Q: What does r2SCAN+rVV10 give for ordered HfSSe0.5Te0.5 in Pm, No. 6 (Pm ordered phase, 40% dissimilar pairs) (remark: doubtful: a label or description may not fit the structure that was computed)?
A: The relative energy taking the Pm atomic ordering with 60% unlike-species pairs as zero is -7.658 meV per atom.